crystal; space group; system; functional; remark; result
V_O defect in amorphous In-Ga oxide, In/Ga = 3/1; -; 180-atom sample no. 2; DD-PBE0 + transition-state theory with r2SCAN prefactors; "a learned potential made the glass; not checked against measurements"; "Arrhenius activation energy of the defect diffusivity (q = +2, 100–400 °C) 1.74 eV; log10 D_0 (cm²/s), q = +2, 100–400 °C -0.6"
gas-phase reaction Pt(CO)3(NH3) → Pt(CO)2(NH3) + CO; -; -; PBE0-D3(BJ); -; "Pt-L bond length in the reactant (L = leaving ligand, bound through C) 1.914 angstrom; total Wiberg-Mayer bond order to the leaving ligand 0.81; relaxed force constant of the breaking bond 250 N/m; total Bader charge of the departing ligand in the reactant complex -0.15 e; electronic bond dissociation energy without fragment relaxation 188 kJ/mol"
bare a-InGaZnO4; -; "N atom (in C6H18N3Si; bonded to 2 C and Si, and to Zn of the surface) of reacted SiH(NMe2)3 (split into C6H18N3Si (on O and Zn) and H (on Ga)), coverage 0.86 per nm²"; HSE06 ΔSCF on r2SCAN+rVV10 geometries; "not checked against measurements; one small patch, and a learned potential made the glass; other products may be lower"; shift in nitrogen 1s binding energy from that of nitrogen bonded to 2 C and Si in tris(dimethylamino)silane vapour 1.59 eV
amorphous In-Ga-Zn oxide (In:Ga:Zn = 1:1:4); -; "Zn atom (with a share of the trapped electrons; neighbours O at 1.98, 2.00 and 2.02 Å; nearest metal Zn at 2.52 Å; 1.86 Å from the defect) at an O vacancy (charge 0; the missing O was bonded to 4 Zn; nearest metals Zn at 1.5 Å, Zn at 1.8 Å, Zn at 1.9 Å, Zn at 3.2 Å and Zn at 3.3 Å)"; LAK ΔSCF on r2SCAN geometries; "not checked against measurements; a learned potential made the glass"; Zn 2p XPS binding energy shift vs. the mean over Zn atoms in the defect-free film -0.16 eV
Hf0.75Zr0.25O2 in the monoclinic P21/c structure with 6.25% O-site vacancies, uncompensated; -; stress-free, one quasi-random Hf24Zr8O60 cell; HSE06; not checked against measurements; "ε_r^S (static, mean) 18.0; average high-frequency dielectric constant ε_∞ 5.06; minimum principal value of the static relative permittivity tensor at fixed strain 15.1; intermediate principal static dielectric constant (strain-clamped) 18.3; greatest principal value of the static relative permittivity tensor at zero strain change 20.5"
Mg2Au; Pnma; r2SCAN structure, axes b < a < c; r2SCAN with spin–orbit coupling; -; ⟨v_F⟩ 10.2 ×10⁵ m/s
o-HfO2 (Pbcn); -; clamped to the polar phase's (101) plane at +2% biaxial strain, in its own lowest orientation; HSE06 on r2SCAN+rVV10 geometries; not checked against measurements; "shift of the highest occupied level from its position in the polar Pca2_1 film, using anion alignment -0.45 eV; conduction band edge relative to that of the polar Pca21 film, with levels aligned at the anions 0.25 eV"
aqueous cleavage of the In-N bond of In(OH)2(H2O)-NHIn(OH)2(H2O) (a cluster model of InN) by H2O2 (keeping its O-O bond); -; 3 further explicit waters, etchant at 1 mol/L, a path on which the metal first binds the new group; PBE0-D3(BJ)/SMD//B3LYP-D4; "this method missed its lab check; the metal has fewer neighbors than in many solids, so may react far more easily than its film; the metal may hold too few waters; ωB97M-V's barriers on metals are below measured ones; forms with a further bridge, which can be much lower, were left out"; "ΔG‡ at 25 °C (maximum rise in G from the reactants or any prior minimum) 64.7 kJ/mol; log10 of the Eyring rate constant per bond (s⁻¹) at 25 °C and 1 M etchant 1.5"
the gas-phase dissociative ionization e⁻ + AlCl(SMe) → AlCl⁺ + SMe + 2 e⁻; -; -; r2SCAN-D4//ωB97X-D3(BJ); not checked against measurements; E_th (thermochemical, 0 K) 11.01 eV
system of two uncharged Zr atoms in free space; -; lowest electronic state found, relative to the separate atoms; scalar-relativistic r2SCAN; "not checked against measurements; r2SCAN's free Zr atom has a configuration that isn't the lowest in CCSD(T)"; "pair potential V(r) at r = 1 Å 196.4 eV; pair potential V(r) at r = 1.1 Å 123.9 eV; pair potential V(r) at r = 1.2 Å 78.51 eV; pair potential V(r) at r = 1.3 Å 49.03 eV; pair potential V(r) at r = 1.4 Å 29.69 eV; pair potential V(r) at r = 1.5 Å 17.13 eV"
Al_S defect in a free-standing 1T-SnS2 monolayer; -; -; dielectric-dependent range-separated hybrid r2SCAN; "the same atoms are lower as another defect; such values missed their lab check"; "acceptor level (0/-1) above E_v 2.92 eV; acceptor level (0/-1) below E_c 0.66 eV; Fermi-level position of the 0/-1 charge-state transition, with the vacuum level as zero -5.10 eV; double acceptor level (-1/-2) above E_v 3.31 eV; double acceptor level (-1/-2) below E_c 0.27 eV; Fermi-level position of the -1/-2 charge-state transition, with the vacuum level as zero -4.71 eV"
amorphous SiO2 with 4.1 OH/nm²; -; "reaction O-[C3H9Si]* + HfCp(NMe2)3 → O-Hf(C5H5)(NMe2)2* + [C3H9Si]NMe2 (HfCp(NMe2)3 = (cyclopentadienyl)tris(dimethylamido)hafnium) at a full inhibitor layer of (dimethylamino)trimethylsilane (bound by SiMe3(NMe2) + H* → SiC3H9* + C2H7N; 2.8 per nm²), 1.45 nm² cell"; r2SCAN+rVV10; "an unconfirmed saddle; one patch of a glass that a learned potential made; the slab has a lower form"; "interatomic distance between the reacting silicon and nitrogen atoms at the transition state 2.30 angstrom; interatomic distance between the reacting hafnium and oxygen atoms at the transition state 3.73 angstrom; interatomic distance between the reacting silicon and oxygen atoms at the transition state 1.77 angstrom; interatomic distance between the reacting hafnium and nitrogen atoms at the transition state 2.20 angstrom"
4H-SiC (P63mc) with Te on 2.78% of the C sites (1.3×10²¹ cm⁻³); -; periodic array of neutral dopants, site beside 4 Si (hexagonal), at the undoped r2SCAN lattice, site symmetry m, no spin-orbit coupling; HSE06 on r2SCAN geometries; "not checked against measurements; another form is close in energy, and other methods may prefer it; the valence band edge is ill-defined"; "shift on doping of the fourth-lowest level into which the valence band edge splits 0.532 eV; spectral weight of the fourth-lowest level into which the valence band edge splits 20 %"
monoclinic ZrO2; -; Cl substitutional on O adjacent to an O vacancy, in its lowest form at each charge; HSE06; "the supercell may bias an open shell's anisotropy; not checked against measurements"; "ΔE^f (q = +2, E_F = E_v, hydrostatic, ΔV/V_0 = -1.5%) 52 meV; ΔE^f (q = +2, E_F = E_v, hydrostatic, ΔV/V_0 = +1.5%) -103 meV; formation enthalpy change of the defect in charge state +2 with +2% equibiaxial strain in the (001) plane, Fermi energy at the valence-band edge -341 meV; change in defect formation energy at -1% strain under uniaxial stress along [100], charge state +2, Fermi level at the VBM -33 meV; change in defect formation energy at +1% strain under uniaxial stress along [100], charge state +2, Fermi level at the VBM 17 meV"
the C54 TiSi2(001) / about 10 Å of melt-quenched TaN / C54 TiSi2(001) junction; -; the lowest in energy of 3 small samples, listed from the bottom up, close-packed rows parallel, with a the shortest axis and c the longest; r2SCAN; a learned potential made the glass; "average Bader charge of N atoms in the interlayer -1.68 e; average Bader charge of Ta atoms in the interlayer 1.72 e"
C2H5SH adsorbed on bare Ru(0001); -; coverage 0.99 per nm², reacted: split into C2H5S (on Ru) and H (on Ru), 1 S-H bond opened; r2SCAN+rVV10; "this method missed its lab check; other products may be lower"; energy of reactive adsorption from the gas phase, negative for exothermic adsorption -3.37 eV
clean Si(001)-2×1; -; reaction AsH3(g) → AsH2* + H* (dissociative adsorption) at facing atoms of two dimer rows (bare Si and bare Si), 2.36 nm² cell; RPBE//r2SCAN+rVV10; "r2SCAN+rVV10 missed its lab check on barriers; a state with two lone dangling bonds may have a lower, spin-polarized form"; "E_a (relative to the adsorbed state) 0.16 eV; transition-state energy relative to the separated reactants -0.27 eV; reverse activation energy 1.20 eV"
alpha-AlF3; R-3c; interstitial B, with the pure elements as reservoirs; HSE06; "a lower state may be missing; not checked against measurements"; "formation energy for E_F in the middle of the band gap 4.59 eV; q minimizing the formation energy E_f(q) at E_F = E_g/2 above the VBM 1 e; E_f(q = +3, E_F = E_VBM) -11.10 eV; E_f(q = +1, E_F = E_VBM) -0.68 eV; E_f(q = 0, E_F = E_VBM) 5.82 eV; E_f(q = -1, E_F = E_VBM) 13.82 eV"
bare (0001) surface of α-Al2O3; -; "etch step *Al + *OH + HF(g) → *Al-F + H2O(g) (HF turning OH into H2O; once the site has reacted with 1 HF), 1.37 nm² cell"; ωB97M-V//r2SCAN+rVV10; "not checked against measurements; a barrierless path may exist; a better way to the gas may need less; a higher saddle may lie on the way; a lower path may exist; a surface atom is also pulled from its site; the saddle covers only a later part of the step"; largest cumulative energy rise from any state to a later one on the reaction and desorption pathway 2.50 eV
Pt7Cu; Fm-3m; averaged over orientations, single crystal with fully diffuse surfaces; PBEsol + a Boltzmann size-effect model; "not checked against measurements; its bulk resistivity comes from a calculation that missed its lab check"; "thin-film resistivity at 295 K and 5 nm thickness 13.2 μΩ cm; thin-film resistivity at 295 K and 10 nm thickness 10.6 μΩ cm; thin-film resistivity at 295 K and 20 nm thickness 9.27 μΩ cm; thin-film resistivity at 295 K and 50 nm thickness 8.49 μΩ cm"
gaseous MoSF2; -; name: difluorosulfidomolybdenum; CCSD(T)//ωB97X-D3(BJ); not checked against measurements; "ionization energy (adiabatic) 8.92 eV; vertical EA 1.84 eV; electron affinity E(optimized neutral) − E(optimized anion) 2.10 eV"
initially bare CoSi2(111), ending in a Si-Co-Si trilayer, after adsorbing 8.2 F per nm²; -; 1.10 nm² cell; r2SCAN+rVV10; from a provisional projection; "mean ICOHP of the intact Si–Co back bonds before modification, for surface Si bonded to 1 F of the added atoms -2.43 eV; post-modification mean ICOHP of surviving back bonds to Co at surface Si bonded to 1 added F -1.85 eV"
Al3Ti; I4/mmm; randomly distributed Ti vacancies, D022 structure, 6.2 per 100 lattice sites, or 25% of the Ti sites; r2SCAN on PBEsol geometries; -; density of states at the Fermi level 0.42 states/(eV atom)
clean rutile TiO2(110); -; "Mo atom (in ClMoO2; bonded to 2 O and Cl, and to 3 O of the surface) of the adsorbed product of the step MoO2Cl2 → MoO2Cl* + Cl*, coverage 0.87 per nm²"; PBEsol ΔSCF on r2SCAN+rVV10 geometries; "its lab check passed, but had no case like this; its calibration, in a metal, may not carry over; the product may have lower forms; less sure, as electrons probably drifted into a level that the hole pulls down; functionals disagree widely; less sure for a transition metal in a compound"; Mo 3d5/2 core-level binding energy (CLBE, from the surface's pre-adsorption vacuum level, aligned to one measured peak) 237.70 eV